Calculated properties

Within harmonic transition-state theory on rev-vdW-DF2, TiCl* → Ti* + Cl* on Al-terminated Al3Ti(110) (remark: this method missed its lab check on barriers) is found to have a log10 of the forward rate constant in s⁻¹ (200 °C) of 1.9, a log10 of the forward rate constant in s⁻¹ (300 °C) of 3.7, a log10 of the forward rate constant in s⁻¹ (400 °C) of 5.0 and a log10 of the backward rate constant in s⁻¹ (300 °C, per site at unit coverages) of 12.0. Within harmonic transition-state theory on optB88-vdW//rev-vdW-DF2, the reaction Al(CH3)Cl2(a) → Al(CH3)Cl(a) + Cl(a) on Al-terminated γ-TiAl(110) (remark: the same calculation in rev-vdW-DF2 missed its lab check on barriers) is found to have a log10 of the forward rate constant in s⁻¹ (200 °C) of 10.6, a log10 of the forward rate constant in s⁻¹ (300 °C) of 11.0, a log10 of the forward rate constant in s⁻¹ (400 °C) of 11.3, a log10 of the backward rate constant in s⁻¹ (300 °C, per site at unit coverages) of 12.3 and a log10 of the reaction probability per collision from the gas (300 °C) of 0.0. Within harmonic transition-state theory on r²SCAN+rVV10//rev-vdW-DF2, TaI2* + H* → TaI* + HI* on the N-terminated ε-TaN(10-11) surface (remark: the same calculation in rev-vdW-DF2 missed its lab check on barriers; no saddle, and the path may rise further) is found to have a log10 of the forward rate constant in s⁻¹ (200 °C, per site at unit coverages) of -19.3, a log10 of the forward rate constant in s⁻¹ (300 °C, per site at unit coverages) of -13.6, a log10 of the forward rate constant in s⁻¹ (400 °C, per site at unit coverages) of -9.5 and a log10 of the backward rate constant in s⁻¹ (300 °C, per site at unit coverages) of 7.3. Within harmonic transition-state theory on rev-vdW-DF2, the reaction cyclo[CCHCHCHCH]* → cyclo[CCCHCHCH]* + H* on Ni/Si-terminated NiSi(111) precovered with 13.0 Si per nm² (lateral cell area: 1.16 nm²) (remark: this method missed its lab check on clean surfaces' barriers) is found to have a log10 of the forward rate constant in s⁻¹ (200 °C) of 2.8, a log10 of the forward rate constant in s⁻¹ (300 °C) of 4.6, a log10 of the forward rate constant in s⁻¹ (400 °C) of 5.9 and a log10 of the backward rate constant in s⁻¹ (300 °C, per site at unit coverages) of -0.3. Within harmonic transition-state theory on RPBE//rev-vdW-DF2, the dissociation of SiN* into N* and Si* on Si-terminated C54 TiSi2(111) is found to have a log10 of the forward rate constant in s⁻¹ (200 °C) of 7.4, a log10 of the forward rate constant in s⁻¹ (300 °C) of 8.3 and a log10 of the forward rate constant in s⁻¹ (400 °C) of 9.0. CH2NH2* → CHNH2* + H* on Rh(111) was studied in harmonic transition-state theory on optB88-vdW//rev-vdW-DF2 (remark: the same calculation in rev-vdW-DF2 missed its lab check on barriers), where its log10 of the forward rate constant in s⁻¹ (200 °C) equals 7.7, its log10 of the forward rate constant in s⁻¹ (300 °C) equals 8.5, its log10 of the forward rate constant in s⁻¹ (400 °C) equals 9.2 and its log10 of the backward rate constant in s⁻¹ (300 °C, per site at unit coverages) equals 7.7. the surface reaction cyclo[C(CH2CH3)(O)CHCHCHCH](a) → CH3CH2C(O)CHCHCHCH(a) on the Ir(111) facet was studied in harmonic transition-state theory on optB88-vdW//rev-vdW-DF2 (remark: the same calculation in rev-vdW-DF2 missed its lab check on barriers), where its log10 of the forward rate constant in s⁻¹ (200 °C) equals 6.2, its log10 of the forward rate constant in s⁻¹ (300 °C) equals 7.5, its log10 of the forward rate constant in s⁻¹ (400 °C) equals 8.4 and its log10 of the backward rate constant in s⁻¹ (300 °C) equals 4.8. Within harmonic transition-state theory on rev-vdW-DF2, the reaction Al(C2H5)(dmap)* → Al(dmap)* + C2H5* on Al/Ni-terminated NiAl(110) (dmap: 1-dimethylamino-2-propoxide) (remark: this method missed its lab check on barriers) is found to have a log10 of the forward rate constant in s⁻¹ (200 °C) of 1.9, a log10 of the forward rate constant in s⁻¹ (300 °C) of 3.8, a log10 of the forward rate constant in s⁻¹ (400 °C) of 5.1 and a log10 of the backward rate constant in s⁻¹ (300 °C, per site at unit coverages) of 9.8. Within harmonic transition-state theory on rev-vdW-DF2, the Ru(OH)F4* fragmentation step giving RuF4* + OH* on an Ru(0001) slab (remark: this method missed its lab check on barriers) is found to have a log10 of the forward rate constant in s⁻¹ (200 °C) of 9.3, a log10 of the forward rate constant in s⁻¹ (300 °C) of 10.0, a log10 of the forward rate constant in s⁻¹ (400 °C) of 10.4 and a log10 of the backward rate constant in s⁻¹ (300 °C, per site at unit coverages) of 7.5. Al(CH3)3* + MoO2Br2* → Al(CH3)3Br* + MoO2Br* on Mo(111) was studied in harmonic transition-state theory on RPBE//rev-vdW-DF2 (remark: close to its periodic image, so may depend on the cell's size; a much lower path may exist; only an estimate, as no saddle converged; further bonds break past the saddle), where its log10 of the forward rate constant in s⁻¹ (200 °C, per site at unit coverages) equals -15.6, its log10 of the forward rate constant in s⁻¹ (300 °C, per site at unit coverages) equals -10.7, its log10 of the forward rate constant in s⁻¹ (400 °C, per site at unit coverages) equals -7.1 and its log10 of the backward rate constant in s⁻¹ (300 °C, per site at unit coverages) equals -2.7. CH2CCH* + O* -> CH2CC* + OH* on Cu (111) was studied in harmonic transition-state theory on r²SCAN+rVV10//rev-vdW-DF2 (remark: the same calculation in rev-vdW-DF2 missed its lab check on barriers), where its log10 of the forward rate constant in s⁻¹ (200 °C, per site at unit coverages) equals 4.9, its log10 of the forward rate constant in s⁻¹ (300 °C, per site at unit coverages) equals 6.3, its log10 of the forward rate constant in s⁻¹ (400 °C, per site at unit coverages) equals 7.3 and its log10 of the backward rate constant in s⁻¹ (300 °C, per site at unit coverages) equals 4.3. Within harmonic transition-state theory on optB88-vdW//rev-vdW-DF2, the reaction WOF* → WO* + F* on Si-terminated tetragonal WSi2(112) (remark: the same calculation in rev-vdW-DF2 missed its lab check on barriers) is found to have a log10 of the forward rate constant in s⁻¹ (200 °C) of 3.2, a log10 of the forward rate constant in s⁻¹ (300 °C) of 4.8, a log10 of the forward rate constant in s⁻¹ (400 °C) of 6.0 and a log10 of the backward rate constant in s⁻¹ (300 °C, per site at unit coverages) of 1.3. Within harmonic transition-state theory on optB88-vdW//rev-vdW-DF2, the reaction CH3CHCH2* → CH2CHCH2* + H* on Ni(111) (remark: the same calculation in rev-vdW-DF2 missed its lab check on barriers) is found to have a log10 of the forward rate constant in s⁻¹ (200 °C) of 8.5, a log10 of the forward rate constant in s⁻¹ (300 °C) of 9.3, a log10 of the forward rate constant in s⁻¹ (400 °C) of 9.9, a log10 of the backward rate constant in s⁻¹ (300 °C, per site at unit coverages) of 7.4 and a log10 of the reaction probability per collision from the gas (300 °C) of 0.0. Within harmonic transition-state theory on rev-vdW-DF2, the reaction CH2C(O)CHCC* → CCCHCO* + CH2* on Co(0001) (remark: this method missed its lab check on barriers) is found to have a log10 of the forward rate constant in s⁻¹ (200 °C) of 7.2, a log10 of the forward rate constant in s⁻¹ (300 °C) of 8.3, a log10 of the forward rate constant in s⁻¹ (400 °C) of 9.0 and a log10 of the backward rate constant in s⁻¹ (300 °C, per site at unit coverages) of 9.8. Within harmonic transition-state theory on RPBE//rev-vdW-DF2, the reaction SiFI* → SiF* + I* on Si-terminated IrSi(011) (axes b < a < c) (remark: the saddle has no imaginary mode on a rigid slab) is found to have a log10 of the forward rate constant in s⁻¹ (200 °C) of 7.6, a log10 of the forward rate constant in s⁻¹ (300 °C) of 8.4, a log10 of the forward rate constant in s⁻¹ (400 °C) of 9.0 and a log10 of the backward rate constant in s⁻¹ (300 °C, per site at unit coverages) of 7.5. Within harmonic transition-state theory on r²SCAN+rVV10//rev-vdW-DF2, the conversion of adsorbed Al(CH3)2Cl and adsorbed ScBr3 into adsorbed Al(CH3)2BrCl and adsorbed ScBr2 on Al/Sc-terminated Al3Sc(111) (remark: the same calculation in rev-vdW-DF2 missed its lab check on barriers; a lower path, on which other bonds change too, may exist; only an estimate, as no saddle converged) is found to have a log10 of the forward rate constant in s⁻¹ (200 °C, per site at unit coverages) of -2.3, a log10 of the forward rate constant in s⁻¹ (300 °C, per site at unit coverages) of 0.5, a log10 of the forward rate constant in s⁻¹ (400 °C, per site at unit coverages) of 2.4 and a log10 of the backward rate constant in s⁻¹ (300 °C, per site at unit coverages) of 9.9. Within harmonic transition-state theory on optB88-vdW//rev-vdW-DF2, the reaction CCC* → C2* + C* on Si-terminated ZrSi2(021) (axes c < a < b) (remark: the same calculation in rev-vdW-DF2 missed its lab check on barriers; the surface itself rearranges) is found to have a log10 of the forward rate constant in s⁻¹ (200 °C) of -0.6, a log10 of the forward rate constant in s⁻¹ (300 °C) of 1.8, a log10 of the forward rate constant in s⁻¹ (400 °C) of 3.5 and a log10 of the backward rate constant in s⁻¹ (300 °C, per site at unit coverages) of 0.5. Within harmonic transition-state theory on rev-vdW-DF2, Zn(N(CH3)2)* → Zn* + N(CH3)2* on the W(110) surface (remark: this method missed its lab check on barriers) is found to have a log10 of the forward rate constant in s⁻¹ (200 °C) of 12.6, a log10 of the forward rate constant in s⁻¹ (300 °C) of 12.7, a log10 of the forward rate constant in s⁻¹ (400 °C) of 12.8 and a log10 of the backward rate constant in s⁻¹ (300 °C, per site at unit coverages) of 8.1. the reaction Al(N(CH3)2)2(Me-amd)* → Al(N(CH3)2)(Me-amd)* + N(CH3)2* on Al-terminated RuAl(100) (Me-amd: N,N'-dimethylacetamidinate) was studied in harmonic transition-state theory on rev-vdW-DF2 (remark: this method missed its lab check on barriers), where its log10 of the forward rate constant in s⁻¹ (200 °C) equals 3.8, its log10 of the forward rate constant in s⁻¹ (300 °C) equals 5.5, its log10 of the forward rate constant in s⁻¹ (400 °C) equals 6.8, its log10 of the backward rate constant in s⁻¹ (300 °C, per site at unit coverages) equals 8.2 and its log10 of the reaction probability per collision from the gas (300 °C) equals 0.0. the conversion of adsorbed NH3 and adsorbed oxygen into adsorbed NH2 and adsorbed OH on Al/Rh-terminated RhAl(110) was studied in harmonic transition-state theory on optB88-vdW//rev-vdW-DF2 (remark: the same calculation in rev-vdW-DF2 missed its lab check on barriers), where its log10 of the forward rate constant in s⁻¹ (200 °C, per site at unit coverages) equals 4.6, its log10 of the forward rate constant in s⁻¹ (300 °C, per site at unit coverages) equals 5.9, its log10 of the forward rate constant in s⁻¹ (400 °C, per site at unit coverages) equals 6.8 and its log10 of the backward rate constant in s⁻¹ (300 °C, per site at unit coverages) equals 8.7. the surface reaction MoO2NCl(ads) + H(ads) → MoO2N(ads) + HCl(ads) on Mo/N-terminated β-Mo2N(001) was studied in harmonic transition-state theory on RPBE//rev-vdW-DF2 (remark: the program warned about an electronic state; only an estimate, as no saddle converged), where its log10 of the forward rate constant in s⁻¹ (200 °C, per site at unit coverages) equals -3.6, its log10 of the forward rate constant in s⁻¹ (300 °C, per site at unit coverages) equals -0.2, its log10 of the forward rate constant in s⁻¹ (400 °C, per site at unit coverages) equals 2.1 and its log10 of the backward rate constant in s⁻¹ (300 °C, per site at unit coverages) equals 13.1. Within harmonic transition-state theory on rev-vdW-DF2, the reaction NbCp(CO)3* → NbCp(CO)2* + CO* on Si-terminated NbSi2(10-12) (remark: this method missed its lab check on barriers; the surface itself rearranges; the barrier may be too low, as DFT didn't follow the whole path; the barrier may be far too high, as the path may not begin at the reactant's lowest pose; an earlier saddle may be higher) is found to have a log10 of the forward rate constant in s⁻¹ (200 °C) of 8.9, a log10 of the forward rate constant in s⁻¹ (300 °C) of 9.7 and a log10 of the forward rate constant in s⁻¹ (400 °C) of 10.2. AlH2–N(CH3)2 bond cleavage in adsorbed AlH2(N(CH3)2), leaving AlH2* and N(CH3)2*, on the Al/Ir-terminated (110) surface of IrAl was studied in harmonic transition-state theory on RPBE//rev-vdW-DF2 (remark: a bond is so stretched that an adsorbate may be little more than its pieces), where its log10 of the forward rate constant in s⁻¹ (200 °C) equals -4.5, its log10 of the forward rate constant in s⁻¹ (300 °C) equals -1.7, its log10 of the forward rate constant in s⁻¹ (400 °C) equals 0.2 and its log10 of the backward rate constant in s⁻¹ (300 °C, per site at unit coverages) equals 9.7. Within harmonic transition-state theory on rev-vdW-DF2, the reaction MoO2Cl2* + SiH3* → MoO2Cl* + SiH3Cl* on Si-terminated hexagonal MoSi2(10-11) (remark: this method missed its lab check on barriers; further bonds break past the saddle) is found to have a log10 of the forward rate constant in s⁻¹ (200 °C, per site at unit coverages) of 1.9, a log10 of the forward rate constant in s⁻¹ (300 °C, per site at unit coverages) of 3.7, a log10 of the forward rate constant in s⁻¹ (400 °C, per site at unit coverages) of 5.0 and a log10 of the backward rate constant in s⁻¹ (300 °C, per site at unit coverages) of 6.9.